First-principles data

| formula | symmetry | functional | result |
|---|---|---|---|
| NbSe<sub>2</sub> | #166 | rVV10 | formation energy -0.8 eV/atom |
| Nb2CrIr | P4/mmm | r²SCAN | average volume per atom 15 Å³/atom |
| TaPd<sub>2</sub>Ni | #139 | r²SCAN | average volume per atom 14 Å³/atom |
| Fe<sub>2</sub>ZnSi | #123 | PBEsol+SOC | average DOS within approximately ±0.4 eV of the Fermi level 0.959 states/eV per atom; highest spin magnetic moment among all atomic sites 0.710 μB; largest absolute orbital contribution to an atom's magnetic moment 0.032 μB |